crystal, symmetry, system, functional, result
β-WB (111), -, terminated by B over W, r2SCAN meta-GGA, surface energy 2.3 J m-2
ordered Mg0.5Cd0.5Te, "P-4m2, No. 115", substitutional Al on the Mg site, HSE06 hybrid DFT, (0/+) donor level above the valence band 2.34 eV; (0/+) donor level below the conduction band 0.03 eV